tetragonal Ti2N (space group P4_2/mnm, #136), tungsten impurity atoms dissolved, rich limits from the elemental reference phases or the onset of spontaneous vacancy formation, neglecting secondary compound phases | PBEsol on r²SCAN geometries (remark: the same calculation in r2SCAN missed its lab check) | Q (V_Ti mechanism, equilibrium, Ti-rich, from the most stable site): 7.42 eV | equilibrium activation energy Q for diffusion via Ti vacancies in the N-rich limit, measured from its lowest-energy site: 5.21 eV
heterostructure of SiO2 on 4H-SiC with (11-20) substrate orientation, Si atom (bonded to 1 O at 1.67 Å and 3 C at 1.81 to 1.92 Å; 1.8 Å from the defect's centre; 0.8 Å into the 4H-SiC from the interface) at a C dangling bond (backed by three Si) (charge -1; 0.8 Å into the 4H-SiC from the interface) in a stack | HSE06 ΔSCF (remark: atoms' shifts narrowly missed their lab check; one small model of the interface; the frozen core made Si's shifts 12% too large in test molecules) | Si 2p CLS vs. the mean BE inside defect-free 4H-SiC: -0.45 eV
adsorbed SiBr2Cl on Si-terminated tetragonal WSi2(112) | rev-vdW-DF2 | shortest adsorbate-surface Si-Si bond length: 2.34 Å | Cl–Si bond length in the adsorbate: 2.07 Å | Si–Br bond length in the adsorbate: 2.25 Å
densified amorphous SiO2, one N2 molecule, at one cell's bottleneck, in a ring of 7 Si and 7 O atoms, centred 1.85 Å from the nearest atom of the undisturbed glass, closest contact N to O 2.38 Å | rev-vdW-DF2 on r²SCAN+rVV10 geometries (remark: not checked against measurements; the glass is a bond-switching model) | bottleneck energy of the easiest permeation path through the glass, relative to the permeant in vacuum: 2.55 eV | migration energy Em (deepest site to the peak of the lowest-barrier path across the glass): 2.16 eV
non-crystalline In–Ga–Zn oxide with [In]:[Ga]:[Zn] = 1:1:2, O vacancy (charge +1; the missing O was bonded to 1 In, 1 Ga and 2 Zn; nearest metals Ga at 1.9 Å, Zn at 1.9 Å, In at 2.1 Å, Zn at 2.4 Å and In at 3.3 Å) | HSE06 (remark: not checked against measurements; a learned potential made the glass; it may ionize in a larger cell) | energy relative to the average of the two neighboring charge states (positive if this form is never stable): 0.56 eV
tetragonal ZrSiO4 (space group I4_1/amd, #141), substitutional N impurity at the O site, charge 0, spin 1/2, about Cs symmetry, nucleus: O with 1 Si at 1.63 Å and 2 Zr at 2.13 to 2.27 Å, 3.07 Å from the atom with the most spin, mean of 2 alike | PBEsol on HSE06 geometries | isotropic ¹⁷O hyperfine constant A_iso: -1.15 MHz | axial component of the ¹⁷O hyperfine tensor, (A∥ − A_iso)/2: -1.97 MHz | CQ(¹⁷O): -2.39 MHz | local spin population from Voronoi analysis: 0.012 electrons
non-crystalline In–Ga–Zn oxide with [In]:[Ga]:[Zn] = 10:1:1, O atom (bonded to 3 In; 2.92 Å from the defect) at an O vacancy (charge +2; the missing O was bonded to 4 In; nearest metals In at 2.1 Å, In at 2.4 Å, In at 2.6 Å, In at 2.6 Å and Zn at 3.4 Å) | LAK on r²SCAN geometries (remark: such values missed their lab check; a learned potential made the glass) | ¹⁷O quadrupole coupling constant (C_Q): 3.93 MHz
amorphous Si3N4 with 4.3 NH2 and 4.3 NH per nm², bis(ethylcyclopentadienyl)ruthenium adsorbed on a full inhibitor layer of butanoic acid (bound by nPrCOOH + NH2* → C4H7O2* + NH3; 4.3 per nm²), 1.16 nm² cell, gas at 10 Pa | transition-state theory on r²SCAN+rVV10 (remark: not checked against measurements; one patch of a glass that a learned potential made; the slab has a lower form; with estimated vibrations) | common logarithm of the fraction of sites occupied by the intact molecule at equilibrium at 250 °C, disregarding reactions: -7.1